SCAN+rVV10 run on hexagonal MgPbSSe (112̄0) surface (P6̄m2), film thickness 4.0 Å finished: electron affinity = 3.30 eV
r2SCAN meta-GGA run on Ir2AgZn9 (P4/mmm), Cd substituting for Zn (site 1 of 4), 1 in 36 finished: substitutional energy = 0.25 eV
r2SCAN meta-GGA run on orthorhombic ordered In₀.₇₅Ga₀.₂₅P₀.₇₅Sb₀.₂₅ (0 1 0) surface (Amm2), film thickness 16.7 Å finished: calculated VBM–CBM gap = 0.48 eV
DD-RSH-CAM run on Bi2Si3O9 (P63/m), Ir substituting for Si, 1 in 6 finished: calculated largest energy gap near the Fermi level = 4.536 eV, calculated energy of the lowest unoccupied state relative to the highest occupied state = 4.536 eV, net spin magnetic moment per cell = 1 μB, largest on-site spin moment = 0.510 μB
MS1 run on orthorhombic SrPF (Cmcm) finished: density of states N(E) averaged over approximately EF ± 0.4 eV = 0.144 states/eV per atom
DFT (PBEsol) run on Ir3Ni, (100) film, about 8 Å thick finished: E_vac − EF = 5.53 eV
SOGGA run on Li4V4Os4Sn3Pb (P-43m) finished: vt (polycrystal) = 2.239 km s⁻¹, Debye temperature from elastic wave velocities = 307.0 K
vdW-DF2 run on Cu2In (Fd-3m), Cd substituting for In, 1 in 8 (remark: doubtful: it includes the strain energy of another functional's geometry) finished: substitutional energy = -0.03 eV
DFT (PBEsol) run on hexagonal CaHSBr (P6₃mc) finished: V/N = 24.5 A^3/atom
PET-MAD-S 1.6 (machine-learned potential) run on orthorhombic ordered Hf₁.₅Zr₁.₅In₄ (Amm2) finished: V/N = 23.4 A^3/atom
HSE06 hybrid DFT run on monoclinic Sr₂NiGe₂ (0 1 0) surface (C2/m), film thickness 8.6 Å finished: E_vac − EF = 3.08 eV
r²SCAN+rVV10 run on Hf3RhCu2Al3 (P31m), Ag substituting for Rh, 1 in 6 finished: density of states N(E) averaged over approximately EF ± 0.4 eV = 0.519 states/eV per atom
r2SCAN meta-GGA run on rhombohedral InSbO₃ (R3̄), nanosheet, 1-layer finished: calculated VBM–CBM gap = 3.77 eV
PBEsol+DMFT run on cubic K₂ScRuO₆ (Fm3̄m), Sc-site Lu (Lu_Sc), 1 of 4 replaced finished: largest persistent d-electron local moment in the paramagnet = 0.398 μB, maximum instantaneous local moment of a d shell = 1.740 μB
Stillinger-Weber (force field) run on Zn4HgSeTe4 (P1) finished: polycrystalline shear modulus in the Voigt-Reuss-Hill approximation = 21.83 GPa, VRH-averaged elastic modulus E = 58.06 GPa, highest zone-center phonon frequency of the computed cell = 301.4 1/cm, E_mix (ref. Zn₅SeTe₄ and Hg₅SeTe₄, both I4̄) = 4.953 meV atom⁻¹, Poisson's ratio (Hill) = 0.330, speed of sound (longitudinal, polycrystalline) = 3.725 km s⁻¹
PBEsol+DMFT run on tetragonal Ta₂FeB₂ (P4/mbm), neutral Fe-site vacancy (V_Fe), 30-atom simulation cell finished: largest persistent d-electron local moment in the paramagnet = 1.374 μB, maximum instantaneous local moment of a d shell = 2.066 μB